DFT results

We ran GGA-PBE on neutral Li on the Al site in Li2VAlO4 [#10] (32-atom cell, μ_i = μ_i(pure element)) and found that its formation enthalpy is 0.85 eV.
When O substituting for N (site 2 of 2) in beta-Si3N4 [P63/m] (3.12% O) is calculated with PBE+D3(BJ), the calculated max. energy gap near E_F is 4.180 eV and the calculated highest occupied to lowest unoccupied eigenvalue gap is 0.000 eV. Experimentally, undoped Si3N4 (amorphous) has a band gap of 5.0 eV (298 K).
When a neutral Bi vacancy in a sheet of BiScSeTe2 (20-atom cell) is calculated with GGA-PBEsol, the calculated max. energy gap near E_F is 0.625 eV and the calculated highest occupied to lowest unoccupied eigenvalue gap is 0.000 eV.
When Na replacing Zr in ZrTa4C5 [#166] (substituted fraction x = 1/4) is calculated with GGA-PBE, the lattice parameter along the a axis is 3.190 Å, the c is 39.30 Å, the average distance from the dopant site to its 6 nearest neighbors is 2.386 Å and the volume change per atom is 0.127 %.
We ran HSE06@PBE on a sheet of Ga2TeSe [P63mc] (1 layer) (remark: doubtful) and found that its CBM depth below vacuum is 3.83 eV.
We ran GGA-PBE on NbW4 [#166] and found that its electronic DOS in a window of about ±0.4 eV centered on the Fermi energy is 0.416 states/eV per atom.
We ran GGA-PBEsol on the (10-10) surface of wurtzite InN [P63mc] (12.3 Å film) and found that its surface formation energy is 1.37 J m⁻².
We ran GGA-PBE on MnFeCo2P2 [Pmn21] and found that its magnetization M is 0.83 μ_B/atom.
When the (10-10) surface of CdS [P63/mmc] (9.9 Å film) is calculated with r²SCAN, the ionization potential is 5.97 eV. Experiment gives CdS (phase not stated) an ionisation energy of 7.26 eV (photothreshold).
When gallium monoarsenide is calculated with HSE06@PBE, the calculated band gap is 0.87 eV. Measurements on it find a band gap of 1.43 eV (zincblende).
When a 2D slab of GeBiSbTe4 [#160] (1-layer slab) is calculated with LDA (remark: doubtful), the ionization potential is 4.85 eV.
We ran GGA-PBE on the (100) face of GdCuAs2 [#129] (thickness t = 5.9 Å) and found that its avg. NN distance r_NN is 2.626 Å, its geometric slab thickness excluding atomic radii is 4.494 Å and its shortest interatomic contact is 2.379 Å.